Q: What does r2SCAN give for rhombohedral Sr2NiSi [R3m]?
A: The shear modulus is 10 GPa and the Young's modulus is 27 GPa.